First-principles data

Formula & Symmetry & Method & Remark & Mixing energy relative to TeS$_{2}$ and MoS$_{2}$ in the R$\bar{3}$m structure [meV atom⁻¹] \\
\hline
Mo3TeS8 & R-3m & HSE06 hybrid DFT & doubtful: it includes the strain energy of another functional's geometry & 78.09 \\